DFT results

O interstitial near the amorphous ZrO2/amorphous SiO2 interface, distance to interface 1 = 0.8 Å, in a-ZrO2, CN(O) = 2 at q = +2, CN(Zr) = 3 at q = -2, EF - E_VBM(a-ZrO2) = 0, μ referenced to O2 molecules by DFT (r2SCAN) (remark: one site in one model; the defect moves or rebonds away from this site; not checked against measurements) → formation energy (charge 0) 0.90 eV